r²SCAN predicts that SiO(SO4) [I422] has an E_f of -1.92 eV per atom.
G₀W₀@r²SCAN gives Ga2B3P5O20 [P1] a theoretical direct–fundamental quasiparticle gap difference (G₀W₀, electron–hole interaction neglected) of 0.07 eV.
r²SCAN gives hexagonal Mn2Cu3Al [P6_3/mmc, No. 194] a maximum local magnetic moment of 4.07 Bohr magnetons, a magnetization of 0.00 T, a magnitude of the spin polarisation of the Fermi-level density of states of 0.0 % and a ferromagnetic stabilization energy relative to the lowest competing magnetic order of -156 meV per magnetic atom. Measurements on Mn2Cu3Al (cubic, Fd-3m) find an ordered moment of 4.5 μB (for Mn, 4.2 K).
HSE06 gives rhombohedral Tl2Ba2O3 [R-3m, No. 166] a theoretical smallest direct gap of 2.92 eV.
r²SCAN gives Na3WO3F3 [R3] a shear modulus of elasticity of 28 GPa and a Young's modulus E of 70 GPa.
r²SCAN predicts that hexagonal ZrReSi [P-62m, No. 189] has a shear modulus of elasticity of 138.7 GPa and a Young's modulus E of 344 GPa.
r²SCAN+rVV10 gives triclinic K2P4S11 [P1, No. 1] a net magnetization of 0.00 Bohr magnetons per atom.
r²SCAN gives rhombohedral CsLaCd3Te5 [R3m, No. 160] a mass per unit volume of 5.36 g/cm³, an energy relative to the most stable decomposition products of 32 meV atom⁻¹ and an energy of cohesion of 2.95 eV per atom.
r²SCAN+U predicts that triclinic NaFe2F6 [P1, No. 1] (remark: the magnetic order is undecided) has a maximum local magnetic moment of 4.07 Bohr magnetons, a magnetization of 0.82 T and a ferromagnetic stabilization energy relative to the lowest competing magnetic order of 0.0 meV per magnetic atom.
PBE predicts that orthorhombic Cs2HfSe3 [Cmcm, No. 63] has a net magnetization of 0.00 Bohr magnetons per atom.
HSEsol predicts that tetragonal germanium ditelluride [I-42d, No. 122] has a net magnetization of 0.00 Bohr magnetons per atom.
r²SCAN gives trigonal SrEuGa4H4 [P-3m1, No. 164] an E_f of -0.52 eV per atom.